Task: estimate the HSE06 hybrid DFT result for ZnIn2SnO6 (Ibca).
Answer: calculated band gap 2.65 eV

Task: estimate the r2SCAN meta-GGA result for La2Pd21P6 (Fm-3m).
Answer: calculated band gap 0.00 eV